{"formula": "YbOs2", "sg": "P63/mmc", "case": "Sr substituting for Yb (SrYb), sublattice concentration 1/12", "xc": "HSE06", "remark": "doubtful: the cell isn't fully relaxed", "density of states within about 0.4 eV of the Fermi level [states/eV per atom]": 0.885}
{"formula": "Ca2FeN2", "sg": "C2/m", "xc": "PBEsol", "remark": "not the ground state", "density of states within about 0.4 eV of the Fermi level [states/eV per atom]": 0.373, "spin polarisation near the Fermi level [%]": -2.00, "largest spin moment on one atom [μB]": 1.447}
{"formula": "In6P2As3Sb", "sg": "P3m1", "xc": "HSE06", "density of states within about 0.4 eV of the Fermi level [states/eV per atom]": 0.377}
{"formula": "VNbO4", "sg": "I-4m2", "case": "N substituting for O (N_O) (next to 1 Nb and 2 V), sublattice concentration 1/20", "xc": "r²SCAN+D3(BJ)-ATM", "remark": "doubtful: the average over energy may be far from the value at the Fermi level itself, and can even change the other way", "density of states within about 0.4 eV of the Fermi level [states/eV per atom]": 0.247}
{"formula": "AuCuIn2Sn4", "sg": "P3m1", "case": "neutral Cu antisite on the Sn site (CuSn) (next to 3 Au and 3 In), periodic cell with 32 atoms", "xc": "HSEsol", "density of states within about 0.4 eV of the Fermi level [states/eV per atom]": 0.402}
{"formula": "HfVS2Se2", "case": "nanosheet", "xc": "LDA", "density of states within about 0.4 eV of the Fermi level [states/eV per atom]": 0.535, "spin polarisation near the Fermi level [%]": 52.99, "largest spin moment on one atom [μB]": 0.993}
{"formula": "Sr5Bi3", "sg": "P63/mcm", "case": "Ca substituting for Sr (CaSr) (3-fold site), sublattice concentration 1/20", "xc": "HSE06", "density of states within about 0.4 eV of the Fermi level [states/eV per atom]": 0.234}
{"formula": "Rh8LiSn15", "sg": "Imm2", "xc": "BLYP", "density of states within about 0.4 eV of the Fermi level [states/eV per atom]": 0.427}
{"formula": "MgSc2Hf", "sg": "R-3m", "xc": "r2SCAN", "density of states within about 0.4 eV of the Fermi level [states/eV per atom]": 1.127}
{"formula": "HgMoIr2", "sg": "P4/mmm", "xc": "SG4", "density of states within about 0.4 eV of the Fermi level [states/eV per atom]": 0.597}
{"formula": "AlB2-type VB2", "sg": "P6/mmm", "case": "Ni substituting for V, 1 in 8", "xc": "LDA", "density of states within about 0.4 eV of the Fermi level [states/eV per atom]": 0.404}
{"formula": "WGe2", "sg": "I4/mmm", "case": "Cr substituting for Ge, 1 in 18", "xc": "HISS", "density of states within about 0.4 eV of the Fermi level [states/eV per atom]": 0.190, "spin polarisation near the Fermi level [%]": 33.58, "net spin moment of the cell [μB]": 2.528, "largest spin moment on one atom [μB]": 3.636}
{"formula": "NbPtS3Se", "sg": "Pm", "case": "neutral Pt vacancy, 24-atom cell", "xc": "GFN1-xTB (tight binding)", "remark": "doubtful: it relaxed to a cell whose proportions differ from the given one's by over 8%", "density of states within about 0.4 eV of the Fermi level [states/eV per atom]": 0.682}
{"formula": "Ca3YAu4", "sg": "Im-3m", "case": "Mg substituting for Ca, 1 in 12", "xc": "WC", "density of states within about 0.4 eV of the Fermi level [states/eV per atom]": 0.622}
{"formula": "RhZnBi4", "sg": "P4/mmm", "xc": "HSE06", "remark": "doubtful", "density of states within about 0.4 eV of the Fermi level [states/eV per atom]": 0.330}
{"formula": "VFe4Au", "sg": "F-43m", "case": "Nb substituting for vanadium (Nb_V), sublattice concentration 1/4", "xc": "PBEsol", "remark": "doubtful", "density of states within about 0.4 eV of the Fermi level [states/eV per atom]": 0.760, "spin polarisation near the Fermi level [%]": -13.84, "net spin moment of the cell [μB]": 24.61, "largest spin moment on one atom [μB]": 1.849}
{"formula": "Pd2B", "sg": "Pnnm", "case": "C substituting for B (CB), sublattice concentration 1/8", "xc": "HSE06", "density of states within about 0.4 eV of the Fermi level [states/eV per atom]": 0.211}
{"formula": "IrAl3", "sg": "P63/mmc", "xc": "optB86b-vdW", "density of states within about 0.4 eV of the Fermi level [states/eV per atom]": 0.226}
{"formula": "YCu6Ge2", "sg": "P4/mmm", "case": "Pb substituting for Ge (PbGe), sublattice concentration 1/8", "xc": "PBEsol", "density of states within about 0.4 eV of the Fermi level [states/eV per atom]": 0.328}
{"formula": "Ta5W6Mo", "sg": "Immm", "case": "neutral Ta antisite on the W site (TaW) (next to 1 Mo and 7 Ta), periodic cell with 24 atoms", "xc": "optPBE-vdW", "density of states within about 0.4 eV of the Fermi level [states/eV per atom]": 0.653}
{"formula": "HfTi3Cu2", "sg": "P4mm", "case": "neutral Cu vacancy (VCu) (13-fold site), periodic cell with 24 atoms", "xc": "PBEsol", "density of states within about 0.4 eV of the Fermi level [states/eV per atom]": 0.770}
{"formula": "PdPtGe", "sg": "I-4m2", "case": "Co substituting for Pt (CoPt), 12.5% Co substitution", "xc": "r2SCAN", "density of states within about 0.4 eV of the Fermi level [states/eV per atom]": 0.390}
{"formula": "TiPdSi2", "sg": "P4/mmm", "case": "Ga substituting for Pd (GaPd), 25% Ga substitution", "xc": "optB88-vdW", "density of states within about 0.4 eV of the Fermi level [states/eV per atom]": 0.500}
{"formula": "Y5Rh2Pd", "sg": "Fmmm", "case": "neutral N interstitial, 32-atom cell", "xc": "HSE06", "density of states within about 0.4 eV of the Fermi level [states/eV per atom]": 0.609}
{"formula": "HfVO4", "sg": "P2/c", "xc": "PBEsol", "density of states within about 0.4 eV of the Fermi level [states/eV per atom]": 0.324, "spin polarisation near the Fermi level [%]": 96.50, "largest spin moment on one atom [μB]": 0.799}
{"formula": "Ta4Cu3", "sg": "P6/mmm", "xc": "optB88-vdW", "density of states within about 0.4 eV of the Fermi level [states/eV per atom]": 0.806}
{"formula": "TaMo2SnS8", "sg": "P-6m2", "case": "neutral Mo vacancy (VMo), periodic cell with 36 atoms", "xc": "SCAN+rVV10", "density of states within about 0.4 eV of the Fermi level [states/eV per atom]": 0.246}
{"formula": "TiTaWAl", "sg": "F-43m", "xc": "r²SCAN+SOC", "density of states within about 0.4 eV of the Fermi level [states/eV per atom]": 0.548}
{"formula": "CaCu2GaGe", "sg": "Imm2", "case": "neutral Cu antisite on the Ge site (CuGe), periodic cell with 25 atoms", "xc": "optB86b-vdW", "density of states within about 0.4 eV of the Fermi level [states/eV per atom]": 0.417}
{"formula": "Pt3Si", "sg": "C2/m", "xc": "HSE12", "density of states within about 0.4 eV of the Fermi level [states/eV per atom]": 0.169}
{"formula": "Sc3HfPt12", "sg": "P4/mmm", "xc": "PBEsol", "density of states within about 0.4 eV of the Fermi level [states/eV per atom]": 0.519}
{"formula": "Nb2IrSi2", "sg": "C2/m", "case": "neutral H interstitial (H_i), periodic cell with 30 atoms", "xc": "optB88-vdW", "density of states within about 0.4 eV of the Fermi level [states/eV per atom]": 0.482}